formula, symmetry, system, functional, result
Ti5As2S, "Pbam, orthorhombic", -, DFT-r2SCAN, energy of formation -1.1 eV per atom
MgScNi(101) surface, "P4/mmm, tetragonal", 9.1 Å thick layer, DFT-PBEsol, work function 3.6 eV
BeHgS2(11-20) surface, "R3m, rhombohedral", 9.3 Å thick layer, DFT-PBEsol, calculated smallest direct gap 1.474 eV
CsClF6(11-20) surface, "R-3m, rhombohedral", 14.3 Å thick layer, DFT-HSE06, electron affinity 4.5 eV
Y2Ge5, Pmmn, "(100) surface, 3.9 Å film", DFT-PBEsol, surface energy 1.0 J/m²
ordered Ca3Sn0.5Si0.5O, "I4/mmm, tetragonal", -, DFT-HSE06, calculated band gap 0.5 eV
Sc3SiN, "P4/mbm, tetragonal", -, PET-OMAD-S (machine-learned potential), lowest optical phonon at the zone centre (negative if imaginary) 126.2 cm⁻¹
Zr3O, "R-3c, rhombohedral", "Ga dopant on a Zr site, site fraction 1/24", DFT-PBEsol, density of states within about 0.4 eV of the Fermi level 0.634 states/eV per atom